compound & space group & system & theory & result \\
\hline
TiW2Ta & Imm2 & same cell size and shape as TaW2Mo & AM05 & density of states within about 0.2 eV of the Fermi energy 0.888 states/eV per atom; average vF 4.369 10⁵ m/s \\
CuLa3Ge3 & Imm2 & -3% (001) biaxial strain, out-of-plane dimension fixed & BLYP & density of states within about 0.2 eV of the Fermi energy 0.758 states/eV per atom \\
CuRhWNb & Pmm2 & - & LDA & density of states within about 0.2 eV of the Fermi energy 0.652 states/eV per atom; average vF 4.209 10⁵ m/s \\
Nb2Ni & Fmmm & - & HSE06 & density of states within about 0.2 eV of the Fermi energy 0.607 states/eV per atom; average vF 5.586 10⁵ m/s; GH 67.29 GPa; E_VRH 181.1 GPa; Poisson's ratio from the Hill-averaged bulk and shear moduli 0.345; vL (polycrystal) 5.661 km s⁻¹ \\
GaAgSSe & R3m & - & r2SCAN+D3(BJ) & density of states within about 0.2 eV of the Fermi energy 0.467 states/eV per atom \\
CdSc2 & P63/mmc & - & r2SCAN+rVV10 & density of states within about 0.2 eV of the Fermi energy 0.534 states/eV per atom \\
V3HfN4 & I4/mmm & - & r2SCAN+D3(BJ) & density of states within about 0.2 eV of the Fermi energy 0.814 states/eV per atom \\
Mg6Tl2N & Fm-3m & - & r2SCAN+SOC & density of states within about 0.2 eV of the Fermi energy 0.405 states/eV per atom \\
Zr3S4Te2 & P-3m1 & -1% biaxial strain in the (0001) plane & r2SCAN & density of states within about 0.2 eV of the Fermi energy 0.226 states/eV per atom \\
TaS & I41md & - & HSE03 & density of states within about 0.2 eV of the Fermi energy 0.434 states/eV per atom; average vF 5.670 10⁵ m/s \\
AlAu6Ta & P4/mmm & - & r2SCAN & density of states within about 0.2 eV of the Fermi energy 0.299 states/eV per atom \\
Ta2TiGe2Si4 & C222 & - & r2SCAN+SOC & density of states within about 0.2 eV of the Fermi energy 0.233 states/eV per atom \\